Computed values

monoclinic Zr2Hf4C3N3 [Cm], +1.2% biaxial strain in the (010) plane | PBE | d_max from Zr to its first coordination shell 2.411 angstrom | lattice strain perpendicular to the (010) planes -0.620 %
monoclinic ZrWS2Te2 [Pm], +1.6% uniaxial strain along [010] | PBE+D3(BJ) | d_max from Zr to its first coordination shell 2.529 angstrom | strain averaged over the two transverse directions -0.347 %
monoclinic ordered Hf0.5Zr0.5Si0.5Ge0.5 [Pm], -1% biaxial strain in the (001) plane | r2SCAN | d_max from Zr to its first coordination shell 3.087 angstrom | lattice strain perpendicular to the (001) planes 0.949 %
orthorhombic ordered Ba0.5Sr0.5ZrO3 [Pmm2], +2.4% uniaxial strain along [001] | LDA | d_max from Zr to its first coordination shell 2.221 angstrom | strain averaged over the two transverse directions -0.587 %